Computed values

When SrAuSn (P63/mmc) (fixed BaAuSn cell) is calculated with DFT (PBEsol), the conduction-electron mean free path at 300 K is 1.779 nm. We ran DFT (PBEsol) on MgTi2Zn (P4mm) (remark: doubtful) and found that its conduction-electron mean free path at 300 K is 1.756 nm. We ran r2SCAN meta-GGA on Rh2LiSi2 (P4/mbm) and found that its conduction-electron mean free path at 300 K is 8.753 nm. When Nb (Fd-3m) is calculated with DFT (PBEsol), the conduction-electron mean free path at 300 K is 3.963 nm. We ran r2SCAN meta-GGA on Y2GaAg (Fm-3m) and found that its conduction-electron mean free path at 300 K is 6.076 nm. When Ir2ZnGe (Fm-3m) is calculated with r2SCAN meta-GGA, the conduction-electron mean free path at 300 K is 14.80 nm. We ran r2SCAN meta-GGA on Y3Ir2Zn (P4/mmm) and found that its conduction-electron mean free path at 300 K is 11.06 nm. When ZrWNb2 (Fm-3m) is calculated with r2SCAN meta-GGA, the conduction-electron mean free path at 300 K is 1.928 nm. We ran r2SCAN meta-GGA on Y2ZnAl (Fm-3m) and found that its conduction-electron mean free path at 300 K is 6.886 nm. When SrPtAs (P-6m2) is calculated with DFT (PBEsol), the conduction-electron mean free path at 300 K is 4.169 nm. We ran r2SCAN meta-GGA on AlB2-type TaB2 (P6/mmm) and found that its conduction-electron mean free path at 300 K is 5.452 nm. We ran r2SCAN meta-GGA on ScAu2Al (Fm-3m) and found that its conduction-electron mean free path at 300 K is 2.826 nm. When ZrCuZn2 (F-43m) (fixed ZrAuZn2 cell) is calculated with r2SCAN meta-GGA, the conduction-electron mean free path at 300 K is 4.524 nm. We ran r2SCAN meta-GGA on Hf2RuPd (Fm-3m) and found that its conduction-electron mean free path at 300 K is 3.997 nm. We ran r2SCAN meta-GGA on ZrRu2In (Fm-3m) and found that its conduction-electron mean free path at 300 K is 4.271 nm. When Sc3Al (Pm-3m) is calculated with DFT (PBEsol), the conduction-electron mean free path at 300 K is 3.201 nm. We ran r2SCAN meta-GGA on SrPtSb (P-6m2) and found that its conduction-electron mean free path at 300 K is 6.367 nm. When Ta3Ir2NiZnAl2 (Amm2) is calculated with r2SCAN meta-GGA, the conduction-electron mean free path at 300 K is 4.470 nm. When AgPtSb (F-43m) is calculated with r2SCAN meta-GGA, the conduction-electron mean free path at 300 K is 3.568 nm.